Computed values

- BaCaF2 (#166), +1.6% uniaxial strain along [11-20], other dimensions held: r2SCAN mean distance to the nearest neighbour 2.362 Å, shortest distance from Ca to its first shell of neighbours 2.250 Å, longest distance from Ca to its first shell of neighbours 2.250 Å
- CaClO6Tl (#149): LDA shear modulus (Hill average) 37.60 GPa, Young's modulus (Hill average) 100.4 GPa, elastic constant C11 209.0 GPa, elastic constant C12 139.7 GPa, elastic constant C13 46.37 GPa
- FeNiV4 (#123): PET-OMat-S (machine-learned potential) (remark: without LO-TO splitting) highest zone-center phonon frequency 318 cm-1
- MnPbTi (#194): PBEsol (remark: doubtful; without LO-TO splitting) highest zone-center phonon frequency 254 cm-1